DFT results

With PBEsol on HSE06 geometries, we obtain for a pair made of an O substitutional and a Sn substitutional in diamond (C) (Q = +1, S = 1/2, point group ~Cs) a total net spin on carbon atoms of 0.89 electrons, a total net spin on oxygen atoms of 0.09 electrons and a total net spin on tin atoms of 0.02 electrons.
With r2SCAN-D4//ωB97X-D3(BJ), we obtain for the reaction SiH₂I₂(g) + Si₂Cl₆(g) → SiHI₂SiCl₃(g) + SiHCl₃(g) (remark: not checked against measurements) a ΔHr(T = 298 K) of -8.7 kJ mol⁻¹.
With r2SCAN+rVV10, we obtain for SiHMe3 adsorbed on hydroxylated bixbyite Y2O3(111), with 3.1 bridging OH per nm² (associative (non-dissociative) adsorption at 0.52 nm⁻²) (remark: at best metastable, as a reacted form is lower in r2SCAN+rVV10) a net atoms-in-molecules (Bader) charge on the adsorbate of -0.04 e and a VL shift upon adsorption of -0.18 eV.
With r2SCAN meta-GGA, we obtain for C on O's site next to Y on Hf's site in HfZrO4 [Pc] (an ordered alloy, in its lowest form at each charge) (remark: its two charges lie on unlike sites or axes; not checked against measurements) a trap level Et − Ev (+1/−1) of 2.39 eV, a pressure derivative of the (+1/-1) level position above the valence-band maximum of -2 meV/GPa and a pressure coefficient of EC − ε(+1/-1) of 15 meV/GPa.
With r2SCAN meta-GGA, we obtain for an O atom (bonded to 1 In and 3 Zn; 2.97 Å from the defect) at interstitial H (charge -1; as a hydroxyl; nearest metals Zn at 2.5 Å, Zn at 2.7 Å, Zn at 2.8 Å, Zn at 2.8 Å and Ga at 3.0 Å) in amorphous In-Ga-Zn oxide (In:Ga:Zn = 1:1:4) (remark: such values missed their lab check; a learned potential made the glass; metals trap two of the electrons, and in HSE06 such forms are almost never as stable as charge +1) a ¹⁷O quadrupolar coupling constant C_Q of 3.19 MHz and a quadrupolar asymmetry parameter ηQ of 0.33.
Calculations on an In atom (with a share of the trapped electrons; neighbours O at 2.10, 2.15 and 2.17 Å; nearest metal In at 2.78 Å; 1.88 Å from the defect) at an O vacancy holding one H (charge -1; as H on metal; the missing O was bonded to 3 In; nearest metals In at 1.7 Å, In at 1.9 Å, In at 2.2 Å, In at 3.3 Å and In at 3.7 Å) in a-InZnO (In:Zn = 2:1) with r2SCAN meta-GGA (remark: such values missed their lab check, which had only other elements; a learned potential made the glass; it may ionize in a larger cell; metals trap two of the electrons, and in HSE06 such forms are almost never as stable as charge +1) yield a ¹¹⁵In quadrupole coupling C_Q (eQV_zz/h) of -294 MHz and a quadrupolar asymmetry parameter ηQ of 0.41.
With DD-r2SCAN, we obtain for a pair made of a P substitutional on N and a vacancy on the N sublattice in GaN (total magnetic moment 1 μB for q = +2 and 0 μB for q = +1) (remark: one charge is never the lowest (negative U)) a mass-weighted atomic displacement between the relaxed +2 and +1 charge states of 3.34 amu^½ Å and a maximum atomic displacement between charge states +2 and +1 of 0.24 Å.
Calculations on the pre-reactive complex for gas-phase ligand exchange between SnCl₂ and SiH₂Cl₂ to form SnHCl and SiHCl₃ (singlet spin state) with PBE0-D3(BJ)//ωB97X-D3(BJ) (remark: not checked against measurements) yield a relative enthalpy ΔH at 298 K (isolated reactants taken as zero) of -28.9 kJ mol⁻¹.
Calculations on As on In's site near the interface of HfO2 on In-terminated InAs(001) (6.7 Å into the InAs from interface 2, the lower cation-terminated (001) face of InAs against HfO2, at a site bonded to 4 As) with HISS (remark: one site in one model; the same calculation in HSE06 missed its lab check) yield a (+2/+1) charge transition level above the VBM of InAs of 0.45 eV.
With PBE0-D3(BJ) on r2SCAN+rVV10 geometries, we obtain for the reaction Hf-O + H2 → Hf-H + H-O of one molecule with one Hf-O bond in Hf₂Si₂O₅N₂ glass (single reaction site picked for a low TS: breaking bond 2.21 Å, first shell of attacked Hf 6 O, first shell of leaving O 3 Hf, angles to the bond at leaving atom 99° and 137°) (remark: a learned potential made the glass; the attacked bond doesn't fully break) a calculated Eg(Γ) of the product cell of 4.97 eV.
With PBEsol (partly with r2SCAN force constants) + T-matrix and Boltzmann transport, we obtain for Mn on Sn's site in rutile SnO2 [P42/mnm] (neutral, 3 unpaired electrons, 1e20 defects/cm³) (remark: the same calculation in r2SCAN missed its lab check; leaves out scattering by the defect's spin or reorientation) a phonon thermal conductivity normal to the c-axis at 300 K of 29.2 W m⁻¹ K⁻¹ and a κL ∥ c at 300 K of 41.2 W m⁻¹ K⁻¹.
With DD-RSH-CAM, we obtain for a Rh substitutional on Dy in Dy₂O₃ [Ia3̄, no. 206] (site 8a, first coordination shell 6 × O, average site–O distance 2.28 Å) (remark: less sure for a partly filled d or f shell; the host's gap may be too wide) a trap level Et − Ev (+2/+1) of 1.46 eV, a trap depth Ec − Et (+2/+1) of 5.26 eV, a trap level Et − Ev (+1/0) of 2.52 eV, a trap depth Ec − Et (+1/0) of 4.21 eV, a trap level Et − Ev (0/−1) of 4.64 eV and a trap depth Ec − Et (0/−1) of 2.09 eV.